First-principles data

short-circuited TiN(111)/Al₀.₆₇Sc₀.₃₃N(0001)/TiN(111) capacitor with a wurtzite film and Ti-terminated electrodes, 8 cation planes thick, ordered alloy with zigzag chains of the rarer cation, rock-salt TiN strained to fit the film, abrupt single-domain model, polarized from bottom to top, with one N vacancy in the layer of cation plane 6 from the bottom, one per 55 Å², neutral cell by RPBE on r2SCAN+rVV10 geometries (remark: not checked against measurements; the electrode is strained by up to 5.6%) → vacancy formation energy (relative to N2 at 0 K, uncorrected) 3.66 eV
wurtzite-phase Al₀.₆₇Sc₀.₃₃N(0001) layer between two molybdenum (110) contacts held at the same potential, 8 cation planes thick, ordered alloy with zigzag chains of the rarer cation, bcc Mo strained to fit the film, abrupt single-domain model, polarized from bottom to top, with one N vacancy in the layer of cation plane 5 from the bottom, one per 83 Å², neutral cell by LDA on r2SCAN+rVV10 geometries (remark: not checked against measurements) → vacancy formation energy (relative to N2 at 0 K, uncorrected) 4.75 eV
short-circuited Ru(0001)/HfO₂(111)/Ru(0001) capacitor with a polar Pca2_1 film, 6 cation planes thick, hcp Ru strained to fit the film, abrupt single-domain model, polarization counted from cubic fluorite, polarized from bottom to top, with one O vacancy just above cation plane 5 from the bottom (by its place in the cubic fluorite), on a site that is fourfold in the bulk, one per 45 Å², neutral cell by r2SCAN+rVV10 (remark: not checked against measurements; includes a slide or shear of the stack) → vacancy formation energy (relative to O2 at 0 K, uncorrected) 6.35 eV
short-circuited TaN(111)/Al₀.₆₇Sc₀.₃₃N(0001)/TaN(111) capacitor with a wurtzite film and Ta-terminated electrodes, 8 cation planes thick, ordered alloy with zigzag chains of the rarer cation, rock-salt TaN strained to fit the film, abrupt single-domain model, polarized from bottom to top, with one N vacancy in the outermost layer at the top interface, one per 55 Å², neutral cell by RPBE on r2SCAN+rVV10 geometries (remark: not checked against measurements; the electrode is strained by up to 5.4%; an electrode reconstructed) → vacancy formation energy (relative to N2 at 0 K, uncorrected) 2.70 eV